Computed values

[PBEsol] Ca2RuIr3Si4 (P-4m2), Sr substituting for Ca, 1 in 8: electronic DOS in a window of about ±0.4 eV centered on the Fermi energy = 0.459 states/eV per atom
[PBEsol] Ti5Cu3 (P4/mmm), Mg substituting for Ti (site 2 of 3), 1 in 20: electronic DOS in a window of about ±0.4 eV centered on the Fermi energy = 0.996 states/eV per atom
[r2SCAN] Ag₂Al₅Sr (Immm), lithium atom occupying a silver lattice site (Li_Ag), 1 out of 8: electronic DOS in a window of about ±0.4 eV centered on the Fermi energy = 0.275 states/eV per atom
[HSE06] Co₂Ga₂Sn (P3̄m1), silicon atom occupying a gallium lattice site (Si_Ga), 8.33% Si-doped: electronic DOS in a window of about ±0.4 eV centered on the Fermi energy = 0.422 states/eV per atom
[r2SCAN] CaMg2Y3 (P4/mmm), Li substituting for Mg, 1 in 8: electronic DOS in a window of about ±0.4 eV centered on the Fermi energy = 1.112 states/eV per atom
[MS1] Ag₆AlMg (P4/mmm), neutral silver-site vacancy (V_Ag) (site 1 of 2), calculated in a cell of 32 atoms: electronic DOS in a window of about ±0.4 eV centered on the Fermi energy = 0.292 states/eV per atom
[PBEsol] MgZr₂ (C2/m), sodium atom occupying a zirconium lattice site (Na_Zr), 1 out of 24: electronic DOS in a window of about ±0.4 eV centered on the Fermi energy = 0.911 states/eV per atom
[r2SCAN+rVV10] Heusler TiCo2Al (Fm-3m), Hf substituting for Co, 1 in 16 (remark: doubtful): electronic DOS in a window of about ±0.4 eV centered on the Fermi energy = 0.363 states/eV per atom, spin polarization near the Fermi level = 65.55 %, total spin magnetic moment of the cell = 9 μ_B, maximum atom-resolved spin moment = 1.147 μ_B